DFT results

PBEsol gives a neutral vacant P site (site 1 of 2) in Ga5P2AsSb2 (Cm) (30-site supercell) a calculated E_gap (HOMO-LUMO) of 0.000 eV.
r2SCAN+rVV10 predicts that a nanosheet of PtHfS2Te2 (Pm) (2-layer-thick film) has an average DOS within approximately ±0.2 eV of the Fermi level of 0.216 states/eV per atom.
Measurements on ZrO2 (phase not stated) find an electron affinity of 2.4 eV. LAK gives a (001)-oriented surface of rutile-type zirconia (4.9-Å-thick slab) an electron affinity (EA) of 1.92 eV.
HSE06@PBE gives rubidium hexafluoroarsenate (RbAsF6) (R-3) a calculated max. energy gap near EF of 8.238 eV and a calculated E_gap (HOMO-LUMO) of 8.238 eV.
PET-MAD-S 1.6 (machine-learned potential) gives a (010)-oriented surface of W2Si3Ge (Amm2) (9.2-Å-thick slab) a surface energy σ of 1.98 J/m².
r2SCAN predicts that the (100) surface of GaAl2N2As (I-4m2) (8.4 Å film) has an average DOS within approximately ±0.2 eV of the Fermi level of 0.085 states/eV per atom.
PBE+D3(BJ) gives La8O4Se3S5 (P1) (remark: doubtful: it includes the strain energy of another functional's geometry) an energy of mixing ΔE_mix (reference states: La2OSe2 and La2OS2, both in space group P21/c) of 10.86 meV per atom.
MACE-MPA-0 (machine-learned potential) gives BST50 (BaSrTi2O6) (Cm) an atomic volume of 12.9 Å³/atom.
PBE predicts that a (110)-oriented surface of anatase titanium dioxide (5.4-Å-thick slab) has an average nearest-neighbor distance ⟨dNN⟩ of 1.825 Å, a film thickness (nucleus to nucleus) of 4.401 Å and a shortest interatomic distance d_min of 1.798 Å.
RPBE predicts that a (11-20)-oriented surface of wurtzite boron phosphide (6.3-Å-thick slab) has an electron affinity (EA) of 4.21 eV.
r2SCAN predicts that In on the Y site in yttrium fluoride (YF3) (Pm-3m) (site fraction 1/8) has a calculated max. energy gap near EF of 6.876 eV and a calculated E_gap (HOMO-LUMO) of 6.876 eV.
PET-OMat-S (machine-learned potential) predicts that the (100) surface of Fe2Co5 (C2/m) (8.1 Å film) has a surface energy σ of 2.36 J/m².
PBE predicts that Pb on the Mo site in MoWGeSi3 (P4mm) (site fraction 1/4) (remark: doubtful: it includes the strain energy of another functional's geometry) has a substitution energy of 7.30 eV.
PBEsol gives Ga on the Si site in Mn2SiS4 olivine (site fraction 1/4) (remark: not the ground state) an a of 12.48 Å, a b lattice parameter of 7.236 Å, a lattice parameter c of 5.878 Å, a mean dopant–neighbour distance over the 4 closest atoms of 2.272 Å and a volume change per atom of -0.904 %.
r2SCAN predicts that FeRuS4 (P2/m) (biaxially strained by +1.5% in the ordered crystal's own (010) plane) has a calculated max. energy gap near EF of 0.900 eV and a calculated E_gap (HOMO-LUMO) of 0.900 eV.
LDA gives Se substituting for Sb in In2PSb (R3m) (1 in 7) (remark: doubtful: it includes the strain energy of another functional's geometry) a substitution energy of -0.57 eV.
PBEsol+D3 predicts that a (110)-oriented surface of CdLi3 (Fm-3m) (4.7-Å-thick slab) (remark: doubtful: it includes the strain energy of another functional's geometry) has a surface energy σ of 0.78 J/m².
optB88-vdW gives a (10-10)-oriented surface of Zr3CN2 (P-3m1) (8.5-Å-thick slab) (remark: doubtful: it includes the strain energy of another functional's geometry) a surface energy σ of 3.00 J/m².
vdW-DF gives Ag on the Cr site in chromium(II) fluoride (CrF2) (P2_1/c) ((100)-oriented, in-plane biaxial strain of -1.2%, 1 of 12 sites doped) a M_tot per cell of 43 μ_B and a largest on-site spin moment of 3.745 μ_B.
PET-MAD-S 1.6 (machine-learned potential) gives the (110) surface of AuLiGa (F-43m) (19.1 Å film) a surface energy σ of 0.63 J/m².
PBEsol gives neutral F in an interstitial position in ZnMgO2 (R-3m) (28-site supercell) a largest atomic shift in the host crystal of 0.977 Å.
rev-vdW-DF2 predicts that a nanosheet of Hf2SSe3 (Pm) (layer number N = 1) has a valence band maximum below the vacuum level of 5.80 eV.
LDA predicts that the (100) surface of LaGeSn (I-4m2) (8.7 Å film) has an electron work function of 3.31 eV.
LDA gives KCsBr2 (P4/mmm) (remark: doubtful: it includes the strain energy of another functional's geometry) an energy of mixing ΔE_mix (reference states: KBr and CsBr, both in space group Pm-3m) of 29.73 meV per atom.